1. HfNi6Ge3Si3 (P-6m2): DFT (PBEsol) enthalpy of formation -0.5 eV per atom
2. Sb2Se2Te (R3m): PBE+D3(BJ) enthalpy of formation -0.2 eV per atom
3. ordered Ga0.4Al0.6P0.4As0.6 (Imm2): PET-MAD-S 1.6 (machine-learned potential) enthalpy of formation -0.6 eV per atom
4. RbV3TaO9 (Pmn21): PBE+U enthalpy of formation -2.7 eV per atom
5. ScCrH2 (Pmmm): DFT (r2SCAN) (remark: doubtful: it includes the strain energy of another functional's geometry) enthalpy of formation -0.2 eV per atom
6. SrAl2PbO6 (P4/mmm): DFT (r2SCAN) enthalpy of formation -2.5 eV per atom
7. Ba2ZrSnO6 (Fm-3m): revPBE (remark: doubtful: it includes the strain energy of another functional's geometry) enthalpy of formation -2.5 eV per atom
8. TiNbCo2 (Pmm2): DFT (PBE) enthalpy of formation -0.2 eV per atom